Computed values

Task: estimate the DFT-r2SCAN result for a Ga atom (bonded to 4 O; 3.77 Å from the defect) at an O vacancy (charge 0; the missing O was bonded to 2 In, 1 Ga and 1 Zn; nearest metals Ga at 1.6 Å, Zn at 1.7 Å, In at 2.5 Å, In at 3.2 Å and Ga at 3.8 Å) in low-density a-InGaZnO4 model with ρ = 5.24 g·cm⁻³ (remark: not checked against measurements; a learned potential made the glass; with the core hole its sign may differ).
Answer: initial-state ΔBE(Ga 1s) vs. the Ga mean in the defect-free film -0.05 eV and ΔEB(Ga 1s, initial state) with respect to the same site in the defect-free cell -0.04 eV